{"compound": "amorphous zirconium tantalum aluminum oxide (Ta/(Zr+Ta+Al) = 0.31, Al/(Zr+Ta+Al) = 0.12)", "method": "DFT (r2SCAN)", "remark": "a learned potential made the glass", "dielectric constant κ (static)": 19.6}